Crystal & Case & Method & Remark & Result \\
\hline
the reaction cyclo[C(CH2CH3)CH(O)CHCHCHCH]* → PhEt* + O* on Ru(10-11) & PhEt: ethylbenzene & harmonic transition-state theory on r2SCAN+rVV10//rev-vdW-DF2 & the same calculation in rev-vdW-DF2 missed its lab check on barriers & log10 k$_{fwd}$ (s⁻¹) at 200 °C 6.8; log10 k$_{fwd}$ (s⁻¹) at 300 °C 7.9; log10 k$_{fwd}$ (s⁻¹) at 400 °C 8.7; log10 of the backward rate constant in site⁻¹ s⁻¹ at 300 °C and unit coverages -4.3 \\
scission of surface-bound Mo(CO)$_2$ into surface-bound Mo(CO) and CO on Mo(321) predosed with N to 10.8 atoms/nm² & 1.11 nm² cell & harmonic transition-state theory on optB88-vdW//rev-vdW-DF2 & the same calculation in rev-vdW-DF2 missed its lab check on clean surfaces' barriers; the surface itself rearranges; the layer rearranges into a higher form than its reference, and a lower one may exist; the layer has a lower arrangement that the search missed; the search may have missed a lower arrangement of the layer; only an estimate, as no saddle converged & log10 k$_{fwd}$ (s⁻¹) at 200 °C 4.6; log10 k$_{fwd}$ (s⁻¹) at 300 °C 5.9; log10 k$_{fwd}$ (s⁻¹) at 400 °C 6.9 \\